First-principles data

amorphous SiO$_{2}$ slab bearing 4.1 OH per square nanometer of surface, band of the bend of OH bonded to Si (mixed with the rock of CH2 bonded to C and N; rock of CH3 bonded to C; the 2nd highest in wavenumber of 3 such; 2 modes per cell) at the reacting site after the step O-H* + Hf(NEtMe)4 → O-Hf(NEtMe)3* + HNEtMe, lateral cell size 1.5 nm²
functional: r²SCAN+rVV10
remark: not checked against measurements; one small patch, and a learned potential made the glass; the product may have lower forms
infrared intensity (per cell, field normal to the surface): 4.2 km/mol

otherwise H-covered Si(001)-2×1, band of the Ge-C stretch of CH3 bonded to Ge (mixed with the motion of the slab's own bonds; one mode per cell) at the reacting site after the step SiH3CH3(g) → SiH3* + CH3* (at the two atoms of one dimer (bare Ge and bare Ge)), 2.4 nm² cell
functional: rev-vdW-DF2
remark: not checked against measurements; the product may have lower forms
infrared intensity (per cell, field normal to the surface): 2.0 km/mol